HSE06 run on AgAlSiO4 in R3c, No. 161 finished: theoretical direct gap Eg^dir = 4.21 eV, theoretical Eg (with SOC) = 4.14 eV, mass per unit volume = 2.95 g/cc, energy above the convex hull of competing phases = 10 meV per atom
r2SCAN+rVV10 run on VO(AsO4) in P4/n, No. 85 finished: incompressibility = 50 GPa
r2SCAN run on V3N2 in R-3c, No. 167 finished: crystal elongation from the Wulff construction = 1.14, flatness of the equilibrium crystal habit = 1, surface energy weighted by Wulff facet area fractions = 2.32 J/m2, formation energy of a 5 nm nanoparticle = -0.973 eV atom⁻¹, particle sphericity from the Wulff construction = 0.95
vdW-DF3-opt2 run on KCu2Sb in P-3m1, No. 164 finished: formation energy = -0.10 eV atom⁻¹
r2SCANh run on Be15In2Ge15N32 in P1, No. 1 finished: formation energy = -0.69 eV atom⁻¹
r2SCAN+rVV10 run on CaSnO3 in Pnma finished: effective mass of electrons = 0.42 m_e
r2SCAN run on Mn5Ga2B2 in Cmce, No. 64 finished: formation energy = -0.23 eV atom⁻¹
r2SCAN run on Li2SrCaAl6N8 in P4_2/m, No. 84 finished: mass per unit volume = 3.41 g/cc, energy above the convex hull of competing phases = 2 meV per atom, E_coh = 5.10 eV atom⁻¹